Calculated properties

Compound & Case & Method & e²Qq/h (¹⁴N) [MHz] & Spin-up minus spin-down electron count in the atom's Voronoi cell [electrons] \\
\hline
β-Si3N4 & pair made of a germanium atom occupying a silicon lattice site and a nitrogen vacancy, charge -2, spin 1/2, on the N site with 3 Si at a mean 1.74 Å, about Cs symmetry, nucleus: N with 2 Si at 1.69 to 1.72 Å and 1 Ge at 2.01 Å, 2.01 Å from the atom with the most spin & r2SCAN on HSE06 geometries & -2.95 & -0.007 \\
AlN & pair made of an oxygen atom occupying a nitrogen lattice site and a nitrogen vacancy, charge +1, spin 1/2, about Cs symmetry, nucleus: N with 4 Al at 1.88 to 1.89 Å, 4.75 Å from the atom with the most spin, mean of 2 alike & r2SCAN on HSE06 geometries & 0.21 & 0.034 \\